Simulation summary

[SCAN] tetragonal Ba4HfZrPb2O12 [I4/mmm, #139] (remark: doubtful: it includes the strain energy of another functional's geometry): energy of mixing from Ba2ZrPbO6 and Ba2HfPbO6 in the P4/mmm structure = -0.436 meV/atom